First-principles data

Ga4SiC4 (No. 186) by DFT-r2SCAN => bulk modulus 159 GPa
Sc6O (No. 162) by DFT-PBEsol => shear modulus 42 GPa, Young's modulus 106 GPa
PrBeN (Cmcm), (101) surface by r2SCAN+rVV10 => work function 2.66 eV
Sr2LuBiO6 (P21/c) by r2SCAN+rVV10 => computed band gap 2.51 eV
stannite Cu2HgGeTe4 (I-42m) by DFT-HSE06 => computed least direct gap 0.37 eV
AgIn5Te8 (No. 111) by G0W0@r2SCAN (with r2SCAN's spin-orbit coupling added) => computed least direct gap by G0W0 with spin-orbit coupling 1.08 eV, computed excess of the least direct gap over the band gap by G0W0 with spin-orbit coupling 0.00 eV
Ti6NbRh5 (No. 71), (100) surface by DFT-r2SCAN => surface energy 2.16 J/m2
SrLaMgRuO6 (No. 7), (001) surface by DFT-r2SCAN (remark: may be polar) => surface energy 1.45 J/m2